Simulation summary

Q: What does r2SCAN give for the (001) surface of CoAl12 in Im-3 (3.7 Å film)?
A: The E_surf is 1.13 J/m².

Task: estimate the PET-OMat-S (machine-learned potential) result for the (101) surface of Pd4WV in P4/mmm, no. 123 (10.6 Å film).
Answer: E_surf 1.97 J/m²